Computed values

formula & space group & theory & real part ε$_{1}$ of the complex permittivity for 633 nm light & ε$_{2}$ at 633 nm \\
\hline
ordered GeSe$_{0.8}$S$_{0.2}$ & No. 12 & r2SCAN & 21 & 59 \\